Computed values

Formula, Symmetry, Case, Functional, Remark, Result
(001)-oriented Ni8Sn2Sb surface, Immm, 10.9 Å film, hybrid DFT (HSE06), -, DOS within ~0.2 eV of EF 0.380 states/eV per atom
HfTaNi6, P-6m2, "neutral Ni vacancy (VNi) (site 1 of 2), 24-atom cell", r2SCAN-L, -, DOS within ~0.4 eV of EF 0.474 states/eV per atom
Lu2ScAlO6, C2/m, "Zr substituting for Sc, 1 in 4", hybrid DFT (HSE06), -, a-axis length 9.282 angstrom; lattice constant b 5.348 angstrom; lattice parameter c 5.374 angstrom; mean distance between the dopant and its 6 nearest neighbours 2.132 angstrom; change in cell volume per atom 0.942 %
(100)-oriented Zr2Ag3 surface, P4/nmm, 5.2 Å film, mBEEF, -, DOS within ~0.2 eV of EF 0.890 states/eV per atom
Cs2LiFeCl6, Fm-3m, -, r2SCAN+rVV10, not the ground state, net spin moment 0.50 μ_B/atom
(11-20)-oriented silver orthotellurate surface, R-3, 5.1 Å film, DFT-PBEsol, -, vacuum work function 5.04 eV
(010)-oriented BeZnSe2 surface, Pmn2_1, 7.6 Å film, DFT-PBEsol, -, surface energy per unit area 0.45 J/m²
TaWS3Te, Cm, -, mBEEF, -, DOS within ~0.2 eV of EF 0.491 states/eV per atom